Computed values

CuCl in Fm3̄m | PBEsol+D3(BJ) | modulus of rigidity (Hill average) 11.54 GPa | Young's modulus (Voigt–Reuss–Hill average) 33.07 GPa | total energy per atom referenced to the wurtzite (B4) structure 42.26 meV atom⁻¹ | Voigt-Reuss-Hill Poisson ratio ν_VRH 0.433 | polycrystalline longitudinal elastic wave velocity v_l 4.248 km s⁻¹ [expt.: CuCl (F-43m): Young's modulus = 24.8 GPa; CuCl (zincblende, F-43m): shear modulus = 8.78 GPa (Hill average from single-crystal stiffnesses, ultrasonic pulse), Poisson's ratio = 0.396 (Hill average from single-crystal stiffnesses, ultrasonic pulse), longitudinal speed of sound = 3.512 km/s (Hill average from single-crystal stiffnesses, ultrasonic pulse)]
ordered Ge₁.₅Si₁.₅N₄ in P6̄, uniaxial strain ∥ [0001]: +1% | PBEsol | average volume per atom 11.4 A^3/atom
ordered Sn₂.₂₅Si₀.₇₅O₄ in C222, (001) biaxial strain, ε = -1.5% | r2SCAN | largest Si–ligand distance in the first coordination shell 1.878 angstrom | strain component in the direction normal to (001) 0.577 %
W₂MoGeSi₅ in Cm, uniaxial strain ∥ [001]: -3% | PBE | a 8.573 angstrom | b-axis lattice constant 3.271 angstrom | length of lattice vector c 9.451 angstrom | density 9.120 g cm⁻³ | mean distance to the closest neighbouring atom 2.608 angstrom | smallest first-neighbour distance of germanium 2.639 angstrom